Computed values

| crystal | symmetry | system | method | net moment [μB per atom] |
|---|---|---|---|---|
| SrMgVO4 | I4mm, No. 107 | pressurized to 15 GPa | DFT (r2SCAN) | 0.14 |
| monoclinic Li2MnO3 | - | (001)-plane biaxial strain: -1.5% | vdW-DF | 0.00 |
| KRb3Ni2O4 | Amm2 | +1.2% biaxial strain in the (001) plane | DFT (r2SCAN) | 0.40 |
| CrTaN2 | P4/mmm | spins alternating (110) planes | TPSS | 0.00 |